DFT results

r2SCAN run on trigonal Co-Cu-Sn compound CoCuSn2 (11-20) (P-3m1, trigonal), thickness t = 8.0 Å (remark: doubtful: it includes the strain energy of another functional's geometry) finished: E_surf = 1.3 J/m^2
SCAN run on AlSb (F-43m), (110) surface, 13.2 Å film (remark: doubtful: it includes the strain energy of another functional's geometry) finished: E_surf = 0.7 J/m^2